Relaxed structures from a DFT study of an O vacancy near the interface of orthorhombic HfO2(100) on amorphous SiO2

They can include metastable forms and reference structures, such as a clean host or a free molecule. Learned potentials proposed many of the starting structures, and made any amorphous part.

A periodic cell (Hf100O347Si74, charge -1, net moment 1 μB), relaxed in HSE06:
521
Lattice="11.312 11.2991 0 -11.2096 11.2991 0 0 0 25.829" pbc="T T T"
O -1.588 7.948 0.029
O -1.56 19.263 0.009
O -0.058 21.509 0.031
O 2.916 6.005 0.117
O -0.073 10.188 0.053
O -4.49 12.342 0.149
O -6.327 7.616 0.217
O 4.961 7.662 0.238
O -4.02 8.81 0.248
O 6.785 12.375 0.166
O 2.92 17.289 0.163
O 0.388 6.758 0.33
O 7.263 8.859 0.262
O -1.947 13.207 0.307
O 9.344 13.216 0.3
O 0.388 18.053 0.324
O -8.832 10.896 0.376
O 2.467 10.906 0.388
O 4.928 15.441 0.423
O -6.425 15.387 0.585
Hf -8.813 13.103 0.929
Hf 2.445 13.123 0.949
Hf -2.14 4.112 0.964
Hf 1.197 4.979 1.017
Hf -2.165 15.42 0.964
Hf 1.126 16.248 0.968
Hf -7.711 9.307 1.113
Hf 3.563 9.269 1.076
Hf -0.001 8.546 1.219
Hf 0.043 19.864 1.191
Hf -4.448 10.653 1.258
Hf 6.808 10.676 1.274
Hf 4.664 17.164 1.296
Hf 4.614 5.881 1.357
Hf -3.064 7.365 1.399
Hf -0.797 11.895 1.432
Hf 10.477 11.902 1.444
Hf -5.375 14.025 1.422
Hf 5.94 14.091 1.357
Hf -3.015 18.681 1.404
O -2.485 10.671 1.739
O -6.99 12.759 1.715
O 8.761 10.718 1.761
O 4.272 12.906 1.785
O -0.353 3.727 1.878
O -4.71 6.183 1.883
O 1.88 8.425 1.89
O -0.361 14.997 1.853
O -4.639 17.498 1.871
O 1.903 19.714 1.895
O 2.045 3.31 2.427
O -5.96 10.034 2.392
O 5.289 10.036 2.389
O 0.982 12.383 2.447
O -3.604 14.636 2.449
O 7.721 14.616 2.428
O 2.054 14.678 2.434
O 0.936 1.071 2.451
O 3.024 5.501 2.542
O -2.41 5.583 2.586
O -7.114 7.857 2.646
O -1.393 7.901 2.567
O -2.368 16.881 2.577
O -1.328 19.199 2.555
O 4.165 7.8 2.663
O -0.264 10.181 2.684
O -4.684 12.226 2.706
O 6.509 12.301 2.73
O 3.246 16.851 2.655
O -0.211 21.478 2.673
O 0.761 17.41 2.945
O 0.68 6.169 2.956
O -3.793 8.649 2.979
O 7.473 8.676 2.971
O -8.242 10.657 3.025
O 3.013 10.687 3.033
O 5.338 15.299 3.031
O -1.489 1.633 3.11
O -1.463 12.921 3.103
Hf 0.289 2.833 3.616
Hf -4.235 5.092 3.642
Hf 2.401 7.268 3.616
Hf 4.634 11.81 3.595
Hf -6.589 11.858 3.587
Hf 0.296 14.129 3.604
Hf -4.249 16.392 3.619
Hf 2.454 18.585 3.605
Hf -2.03 9.658 3.705
Hf 9.242 9.662 3.708
Hf 3.524 3.996 3.914
Hf -1.015 6.277 4.026
Hf -5.641 8.565 3.954
Hf 5.638 8.567 3.969
Hf -9.983 10.829 3.974
Hf 1.258 10.831 3.979
Hf -3.316 13.118 4.02
Hf 7.976 13.109 4.014
Hf 3.464 15.35 4.011
Hf -0.965 17.568 4.015
O -0.951 4.222 4.532
O -5.458 6.5 4.483
O 5.876 6.568 4.533
O 1.257 8.746 4.501
O -3.175 11.058 4.548
O 8.08 11.067 4.534
O -7.81 13.206 4.459
O 3.537 13.262 4.465
O -0.904 15.515 4.526
O 1.296 20.04 4.5
O 0.501 1.281 5.025
O -6.216 10.325 5.012
O 5.051 10.329 5.016
O 0.557 12.579 5.015
O -1.681 19.372 5.041
O 2.791 5.8 5.075
O -1.734 8.073 5.055
O -3.936 14.865 5.067
O 7.326 14.856 5.054
O 2.791 17.098 5.11
O 1.683 3.546 5.202
O -2.832 5.803 5.21
O -7.336 8.05 5.241
O 3.934 8.064 5.247
O 1.72 14.83 5.213
O -2.755 17.105 5.224
O -0.54 21.632 5.248
O -0.583 10.331 5.252
O -5.056 12.589 5.301
O 6.211 12.602 5.31
O 0.192 6.516 5.719
O -4.343 8.79 5.677
O 6.94 8.822 5.681
O -8.834 11.026 5.737
O 2.455 11.047 5.721
O -6.508 15.54 5.652
O 4.705 15.548 5.716
O 0.224 17.808 5.72
O -2.086 13.322 5.752
O 9.176 13.322 5.758
Hf 4.557 6.319 6.236
Hf 0.122 19.892 6.246
Hf -2.186 4.066 6.279
Hf 0.075 8.595 6.251
Hf -4.438 10.843 6.259
Hf 6.829 10.862 6.266
Hf -8.922 13.095 6.252
Hf 2.341 13.089 6.263
Hf -2.147 15.374 6.276
Hf 4.604 17.62 6.258
Hf 1.377 5.103 6.614
Hf -3.181 7.398 6.584
Hf -7.628 9.64 6.592
Hf 3.639 9.643 6.602
Hf -0.899 11.924 6.592
Hf 10.375 11.924 6.592
Hf -5.368 14.167 6.643
Hf 5.885 14.17 6.649
Hf 1.402 16.41 6.643
Hf -3.135 18.693 6.572
O -4.867 6.207 7.111
O 1.912 8.532 7.132
O -4.818 17.506 7.12
O 1.961 19.812 7.127
O -0.358 3.966 7.164
O -2.626 10.786 7.171
O 8.638 10.799 7.173
O -7.098 13.04 7.173
O 4.16 13.04 7.183
O -0.316 15.26 7.168
O 0.82 1.136 7.586
O -1.399 7.929 7.628
O -5.871 10.201 7.637
O 5.392 10.209 7.637
O 0.87 12.433 7.576
O -1.356 19.229 7.622
O 3.148 5.638 7.657
O -3.602 14.724 7.711
O 7.656 14.729 7.706
O 3.19 16.938 7.675
O -2.515 5.665 7.818
O -7 7.942 7.838
O 4.26 7.946 7.842
O -0.267 10.171 7.801
O -2.471 16.963 7.826
O -0.214 21.469 7.796
O 1.985 3.379 7.907
O -4.713 12.452 7.943
O 6.546 12.459 7.95
O 2.032 14.673 7.912
O 0.772 6.237 8.329
O -3.762 8.528 8.326
O 7.497 8.532 8.33
O 0.814 17.538 8.337
O -1.523 1.748 8.417
O -8.192 10.776 8.364
O 3.068 10.784 8.366
O -1.473 13.035 8.418
O -5.976 15.245 8.399
O 5.288 15.243 8.416
Hf 2.494 7.394 8.847
Hf 2.544 18.698 8.849
Hf 0.184 2.872 8.916
Hf -4.339 5.196 8.886
Hf -2.068 9.697 8.856
Hf 9.19 9.697 8.852
Hf -6.493 11.935 8.921
Hf 4.772 11.938 8.931
Hf 0.229 14.168 8.919
Hf -4.292 16.498 8.886
Hf -10.044 10.785 9.124
Hf 1.218 10.778 9.127
Hf -1.082 6.391 9.158
Hf -1.044 17.694 9.16
Hf 3.414 4.02 9.321
Hf -5.584 8.671 9.268
Hf 5.678 8.67 9.271
Hf -3.313 13.216 9.325
Hf 7.952 13.216 9.326
Hf 3.463 15.32 9.324
O 1.213 8.727 9.646
O 1.262 20.032 9.642
O -5.583 6.577 9.675
O 5.676 6.578 9.68
O -0.981 4.329 9.816
O -0.936 15.628 9.814
O 8.245 11.217 9.948
O -3.015 11.216 9.95
O -7.692 13.25 9.966
O 3.57 13.251 9.973
O 0.629 1.219 10.088
O 0.686 12.515 10.082
O 2.726 5.811 10.229
O -1.696 8.132 10.213
O -6.118 10.434 10.225
O 5.146 10.434 10.227
O 2.774 17.111 10.233
O -1.648 19.434 10.213
O -0.593 10.338 10.332
O -0.543 21.638 10.328
O -2.879 5.949 10.371
O -3.94 15 10.389
O 7.325 15 10.388
O -2.832 17.25 10.377
O -7.391 8.167 10.509
O 3.869 8.169 10.518
O 1.601 3.529 10.6
O -5.051 12.75 10.591
O 6.211 12.751 10.595
O 1.648 14.828 10.598
O -4.289 8.921 10.944
O 0.007 6.541 10.996
O 6.97 8.921 10.95
O -6.575 15.589 11.029
O 4.685 15.589 11.033
O 0.053 17.841 10.996
O -2.155 2.201 11.135
O -9.003 10.816 11.095
O 2.255 10.812 11.098
O -2.105 13.5 11.132
Hf 4.445 6.382 11.414
Hf 0.124 8.633 11.413
Hf 4.497 17.678 11.411
Hf 0.175 19.933 11.408
Hf -2.252 4.259 11.467
Hf -9.047 12.849 11.482
Hf 2.214 12.846 11.482
Hf -2.204 15.559 11.468
Hf -4.554 10.927 11.636
Hf 6.709 10.926 11.639
Hf -1.274 11.706 11.646
Hf 9.994 11.708 11.645
Hf 1.23 5.25 11.826
Hf -3.058 7.532 11.811
Hf 1.282 16.551 11.822
Hf -3.008 18.834 11.817
O -4.898 6.332 12.135
Hf -5.32 14.34 12.074
Hf 5.942 14.338 12.075
O -4.848 17.634 12.14
O 1.81 8.215 12.285
Hf -7.921 9.468 12.267
Hf 3.336 9.469 12.281
O 1.866 19.511 12.274
O -0.447 3.978 12.495
O -0.396 15.28 12.487
O 0.282 1.478 12.587
O -2.83 11.049 12.567
O 8.437 11.048 12.565
O 0.329 12.776 12.581
O 3.003 5.793 12.802
O 3.059 17.085 12.801
O -1.395 8.157 12.858
O -0.308 10.289 12.903
O -7.749 12.307 12.932
O 3.511 12.297 12.93
O -1.342 19.459 12.858
O -0.248 21.587 12.899
O -2.5 5.785 12.955
O -6.1 10.358 13.041
O 5.163 10.354 13.046
O -2.449 17.085 12.958
O -6.654 7.712 13.134
O 4.604 7.712 13.144
O -5.134 12.561 13.093
O 6.128 12.559 13.095
O 1.89 3.272 13.243
O 1.943 14.566 13.232
O -3.757 15.088 13.195
O 7.504 15.087 13.195
Si 0.28 2.863 13.392
Si 0.33 14.164 13.382
Si -5.175 7.199 13.543
Si 6.085 7.2 13.55
O -3.987 8.238 13.521
O 7.274 8.237 13.529
O -6.676 14.712 13.556
O 4.583 14.703 13.556
O 0.801 5.832 13.75
Si -6.433 11.811 13.742
Si 4.829 11.808 13.743
O 0.855 17.129 13.746
Si -0.954 9.258 13.988
Si -0.892 20.558 13.985
Si -3.462 5.137 14.11
O -8.533 9.841 14.145
Si -3.412 16.435 14.112
O 2.721 9.844 14.16
Si 2.277 6.111 14.29
Si 3.209 14.792 14.35
Si 2.332 17.401 14.287
Si 3.162 3.503 14.354
O -4.797 5.983 14.59
O -4.746 17.28 14.594
O -0.274 2.667 14.847
O 0.313 8.712 14.81
O -0.219 13.978 14.839
O 0.377 20.004 14.801
O 2.891 4.878 15.146
O -2.085 9.593 15.097
O 9.196 9.6 15.101
O 2.938 16.166 15.144
Si 1.952 20.202 15.14
O 2.537 7.422 15.17
Si 1.887 8.911 15.156
O 2.602 18.715 15.159
O -2.578 4.978 15.45
O -6.455 11.973 15.37
O 4.803 11.97 15.372
O 2.889 13.631 15.438
O -8.358 13.646 15.45
O -2.528 16.273 15.452
O 0.428 11.598 15.95
O -10.832 11.593 15.966
Si -0.248 1.757 16.178
Si -0.181 13.067 16.169
Si -7.113 13.124 16.333
Si 4.131 13.117 16.329
O -1.781 7.349 16.42
O -1.723 18.646 16.41
O -6.165 14.448 16.498
O 5.065 14.451 16.493
Si -2.079 8.938 16.592
O -1.728 12.867 16.584
O 9.514 12.853 16.586
Si -2.005 20.236 16.592
Si -1.884 5.765 16.693
O -9.431 9.51 16.661
O 1.803 9.519 16.678
Si -1.823 17.063 16.686
O -0.491 5.015 17.039
O -0.425 16.317 17.023
Si 0.567 10.463 17.121
Si 0.649 21.745 17.121
O 0.531 2.624 17.295
O 0.609 13.937 17.277
O -3.735 14.376 17.287
O 7.5 14.383 17.259
O -3.503 9.144 17.393
O 7.784 9.155 17.394
O -0.842 9.666 17.364
O -0.758 20.945 17.367
Si -5.193 14.889 17.709
Si 6.044 14.89 17.698
O -7.532 12.695 17.845
O 3.711 12.685 17.84
Si -2.539 13.472 17.836
Si 8.687 13.473 17.822
Si -0.232 3.805 18.097
O -2.676 5.566 18.07
Si -0.154 15.114 18.085
O -5.137 16.464 18.103
O 6.1 16.463 18.102
O -2.601 16.864 18.072
O -10.314 11.258 18.48
O 0.874 11.309 18.471
O -1.591 3.1 18.665
O -3.163 12.259 18.681
O 8.031 12.278 18.671
O -1.501 14.401 18.671
Si -4.217 8.905 18.858
Si 7.071 8.912 18.857
Si -3.97 5.804 18.964
O -5.669 14.069 19.013
O 5.571 14.067 19.002
Si -3.896 17.107 18.963
O 5.459 9.059 19.148
O 7.3 7.378 19.25
O -5.829 9.051 19.153
O 0.649 4.3 19.327
O -3.989 7.372 19.258
Si -6.965 13.158 19.31
Si 4.277 13.156 19.304
O 0.728 15.623 19.308
O 1.271 6.866 19.652
O 1.308 18.194 19.669
O -3.497 9.929 19.878
O 7.79 9.937 19.88
Si 0.334 10.911 19.941
Si 8.469 11.394 19.944
Si 0.383 22.23 19.936
O 0.574 9.336 19.998
O 10.048 11.281 19.957
Si -2.789 11.371 19.97
O -1.217 11.206 20.071
O -6.496 11.855 20.111
O 4.751 11.858 20.112
O 0.563 20.652 20.09
O 3.313 13.963 20.345
Si 1.213 16.727 20.348
O -3.837 5.056 20.38
Si 1.151 5.411 20.352
O -8.205 8.721 20.386
O 3.09 8.674 20.383
O -7.92 13.966 20.357
O -3.765 16.362 20.381
Si 1.549 8.199 20.529
Si -6.599 8.782 20.578
Si 4.693 8.777 20.573
Si 1.576 19.52 20.562
O 2.621 5.086 20.895
O 2.688 16.401 20.883
O 1.056 11.713 21.122
O -10.245 11.766 21.116
O 5.117 15.614 21.207
O -6.141 15.664 21.199
O -6.099 7.432 21.321
O 5.234 7.444 21.316
O -3.24 12.17 21.271
O 8.059 12.178 21.269
Si 3.559 3.902 21.408
Si 3.595 15.191 21.401
O 0.179 5.509 21.644
O 0.242 16.796 21.645
O -6.218 9.918 21.672
O 5.05 9.919 21.667
Si -6.537 11.488 21.692
Si 4.736 11.489 21.691
Si -4.633 15.92 21.665
Si 6.618 15.907 21.669
O 1.039 7.935 22.046
O 1.112 19.212 22.084
O -3.99 14.559 22.22
O 7.289 14.562 22.233
O -7.969 11.747 22.324
O 3.318 11.754 22.353
Si -3.984 12.969 22.42
Si 7.301 12.969 22.416
Si -9.537 11.975 22.538
O -5.479 12.373 22.529
O 5.807 12.369 22.515
Si 1.742 11.942 22.55
O -4.781 5.768 22.797
Si 0.456 6.615 22.805
O -4.689 17.073 22.803
Si 0.501 17.892 22.818
Si -5.82 7.013 22.865
Si 5.495 7.03 22.864
O 3.354 3.665 23
O 3.369 14.958 22.992
O 1.367 2.149 23.13
O 1.414 13.411 23.143
O 4.114 6.699 23.607
O -10.037 10.887 23.638
O 4.122 17.972 23.628
O -0.887 6.745 23.68
O -5.112 8.21 23.717
O 6.195 8.223 23.728
O 1.255 10.857 23.658
O -0.861 18.032 23.664
O 1.646 6.232 23.803
O -3.137 12.729 23.777
O 8.14 12.714 23.777
O 1.661 17.496 23.847
Si 2.491 2.85 24.113
Si 2.531 14.135 24.114
Si 2.853 6.954 24.622
Si 2.868 18.24 24.655
O -7.924 13.016 24.914
O 3.349 13.036 24.942
O 2.688 8.478 25.128
Si -5.403 8.653 25.226
Si 5.887 8.684 25.23
Si 1.16 11.035 25.246
Si -10.129 11.051 25.226
O 2.702 19.762 25.155
Si -1.075 6.405 25.273
Si -3.322 13.223 25.279
Si 7.97 13.226 25.274
Si -1.071 17.717 25.257
O 1.881 3.571 25.486
O -0.593 4.778 25.533
O 1.899 14.856 25.48
O -0.594 16.074 25.523
O -6.067 10.074 25.621
O 5.222 10.111 25.611
O -3.814 14.716 25.643
O 7.479 14.72 25.632
O 0.58 1.217 25.752
O -2.637 5.871 25.816
O 0.637 12.499 25.756
O -2.621 17.187 25.801
